Calculated properties

Compound  System  Method  Remark  Shortest Y–O bond length [Å]  Largest bonded Y–O distance [Å]  Y–Cl bond length to the adsorbate [Å]
hydroxylated (111)-oriented slab of bixbyite Y₂O₃ with 3.1 bridged OH groups per nm²  surface Y atom (bonded to 5 O, and to Cl of the adsorbate; 1.2 Å below the adsorbate-free surface's top heavy atom) beside reacted MoO2Cl2 (split into ClMoO2 (on O and Y) and Cl (on Y)), adsorption density 0.52 nm⁻²  r2SCAN+rVV10  other products may be lower  2.17  2.34  2.91